According to HSE, Zn substituting for Ga in ScIrGa (space group Pnma) (1 in 8) has a substitutional energy of 0.8 eV.
According to OFR2, LaPt$_{4}$CuAlGa (space group P2/m, No. 10) (remark: doubtful: it includes the strain energy of another functional's geometry) has a ΔH$_{mix}$ relative to LaPt$_{4}$CuAl$_{2}$ (R-3m) and LaPt$_{4}$CuGa$_{2}$ (R-3m) of -0.894 meV/atom.
At the r2SCAN+D4 level, a sheet of Ga4Se3S (space group Pmc21) (2 layers) (remark: doubtful) shows an ionization potential (IP) of 5.9 eV.
According to r2SCAN+SOC, a neutral Pt-on-Si antisite (4-fold site) in Sr2Pt4Si3 (space group C2) (36-atom cell, from the pure elements) (remark: doubtful: it includes the strain energy of another functional's geometry) has a formation energy E$_{f}$ of 1.2 eV.
According to HSE, Be substituting for Te in hexagonal GaTe (space group P63/mmc) (25% Be) has a calculated HOMO-LUMO gap of 0.000 eV.
At the r²SCAN level, a Bi substitutional on Te in Ag$_{2}$ZnGeTe$_{4}$ (space group I-4, No. 82) (on 1 of 16 sublattice sites) shows a substitutional energy of 1.4 eV.
According to GGA-PBEsol, Rb2PtH6 (space group Fm-3m) has a cell length a of 8.425 angstrom.
At the MS0 level, a (100)-oriented surface of La$_{3}$GeS$_{2}$ (space group Immm, No. 71) (8.5 Å thick layer) shows a calculated electronic band gap of 0.0 eV.
At the r²SCAN level, a (100)-oriented surface of Ba-Zn-In-Sn compound BaZn$_{2}$InSn (space group P4/nmm, No. 129) (7.0 Å thick layer) shows a mean density of states in a window of roughly ±0.2 eV centred on E$_{F}$ of 0.455 states/eV per atom.
At the MACE-MPA-0 (machine-learned potential) level, Ca$_{2}$NiO$_{4}$ (calcium nickel oxide) (space group Fd-3m, No. 227) shows a bulk modulus K of 103 GPa.
According to GGA-PBEsol, a neutral Sn-on-In antisite (next to 2 In and 10 Sn) in In-Sn compound In$_{3}$Sn$_{5}$ (space group Pmmm, No. 47) (32-atom simulation cell) has a mean outward NN displacement Δr around the defect of 0.005 angstrom and a displacement d$_{max}$ of the most displaced host atom of 0.021 angstrom.
At the PET-OMat-S (machine-learned potential) level, a (10-10)-oriented surface of La-Pt-Ni-Sn compound La$_{3}$Pt$_{2}$NiSn$_{3}$ (space group P-62m, No. 189) (6.6 Å thick layer) shows an E$_{surf}$ of 0.9 J m⁻².